{"compound": "amorphous InGaZnO4 generated with a cooling rate of 270 K/ps", "system": "O atom (bonded to 4 In; 3.45 Å from the defect) at an O vacancy holding one H (charge +1; as H on metal; the missing O was bonded to 2 In and 2 Zn; nearest metals Zn at 2.0 Å, Zn at 2.0 Å, In at 2.1 Å, Zn at 3.2 Å and Ga at 3.3 Å)", "method": "r2SCAN", "remark": "not checked against measurements; a learned potential made the glass; includes a lasting rearrangement of the glass; without the cell's charged background, about 0.2 eV higher per unit of positive charge; with the core hole its sign may differ", "initial-state ΔBE(O 1s) vs. the O mean in the defect-free film [eV]": 0.20, "initial-state O 1s core-level shift (CLS) from the same atom's binding energy in the pristine structure [eV]": 0.06}
{"compound": "methyl-terminated amorphous SiO2 with residual OH (2.8 Si-CH3 and 1.4 OH per nm²), a model of SiOCH", "system": "reaction O-H* + Ru(PhEt)(Et-chd) → O-Ru(PhEt)(Et-chd·H)* (Ru(PhEt)(Et-chd) = (1-ethyl-1,4-cyclohexadiene)(ethylbenzene)ruthenium), lateral cell area: 1.45 nm²", "method": "HSE06-D3(BJ)//r2SCAN+rVV10", "remark": "r2SCAN+rVV10 missed its lab check on barriers; a lower path may exist; one patch of a glass that a learned potential made; the slab may have a lower form", "activation energy from the adsorbed state [eV]": 1.45, "transition-state energy relative to the separated reactants [eV]": 0.44}